Crystal	System	Method	Remark	C_Q(⁷¹Ga) [MHz]
amorphous InGaZnO4	Ga atom (bonded to 4 O; 3.37 Å from the defect) at an O vacancy (charge +2; the missing O was bonded to 1 In and 3 Zn; nearest metals Zn at 2.2 Å, In at 2.2 Å, Zn at 2.4 Å, Zn at 2.5 Å and Zn at 3.3 Å)	LAK on r2SCAN geometries	such values missed their lab check; a learned potential made the glass	-14.3